DFT results

DEVSIM, from full matrix elements in PBEsol, on HSE06's bands gives wurtzite Ge0.5Si0.5 (No. 186) (carriers: holes, level: full, length: 16, thickness: 5, oxide: 1, gates: 2, supply: 0.7, off: -8) (remark: with a gap too narrow to bar tunnelling) a p-channel I_ON of 1204 μA/μm.